DFT results

Crystal, Symmetry, System, Functional, Result
MgCdSSe (11-20) surface, #156, 8.3 Å thin film, HSE06@PBE, CBM depth below vacuum 3.64 eV
4H-germanium (0001) surface, -, 13.4 Å thick hydrogen-passivated film, HSEsol, computed energy band gap 0.73 eV
Ti2MoWS8, Pm, -, rev-vdW-DF2, atomic volume 18.2 A^3/atom
SnGe, #166, "gallium substituting for tin (Ga_Sn), substitution level 1/14", PET-OMat-S (machine-learned potential), substitution energy -0.03 eV